Simulation summary

| crystal | symmetry | case | functional | remark | energy of substitution [eV] |
|---|---|---|---|---|---|
| aluminum germanide Al6Ge5 | R-3c | zinc dopant on an aluminum site, substituted fraction x = 1/24 | HSE06 hybrid DFT | doubtful: it includes the strain energy of another functional's geometry | 0.6 |
| vanadium tin tantalum selenide VSn2TaSe8 | P2/m | tellurium dopant on a selenium site (next to 1 Sn and 2 Ta), substituted fraction x = 1/16 | SevenNet-l3i5 (machine-learned potential) | doubtful: it includes the strain energy of another functional's geometry | 0.5 |
| intermetallic FeAl6 | Cmcm | antimony dopant on an iron site, substituted fraction x = 1/4 | DFT (PBEsol) | - | 4.0 |
| Cd3Zn2S3Te2 | Cm | mercury dopant on a cadmium site (site 3 of 3), substituted fraction x = 1/9 | vdW-DF | - | 0.6 |
| intermetallic SrPd12 | Immm | silver dopant on a palladium site (site 2 of 3), substituted fraction x = 1/24 | HSE06 hybrid DFT | - | -0.4 |
| calcium aluminum phosphide Ca3Al2P4 | C2/c | arsenic dopant on a phosphorus site (6-fold site), substituted fraction x = 1/16 | HSE06 hybrid DFT | doubtful: it includes the strain energy of another functional's geometry | 0.2 |
| RhClI2 | - | selenium dopant on an iodine site in a sheet, substituted fraction x = 1/16 | r2SCAN meta-GGA | - | 0.6 |
| W4Mo5 | I4/mmm | Cr substituting for W, 1 in 12 | r2SCAN meta-GGA | - | 0.6 |
| strontium scandium oxide SrSc2O4 | Cmcm | lutetium dopant on a scandium site, substituted fraction x = 1/12 | PET-OMat-S+D3(BJ) (machine-learned potential) | - | -0.3 |
| AlB2-type ScB2 | P6/mmm | nitrogen dopant on a boron site, substituted fraction x = 1/16 | r2SCAN+D3(BJ)-ATM | - | 0.6 |
| intermetallic CaLa2Pd3 | P4/mmm | strontium dopant on a lanthanum site, substituted fraction x = 1/8 | PET-OMAD-S (machine-learned potential) | - | 0.7 |
| 3R-NbSe2 | R3m | Bi substituting for Se (site 1 of 2), 1 in 32 | DFT-LDA | doubtful: it includes the strain energy of another functional's geometry | 1.4 |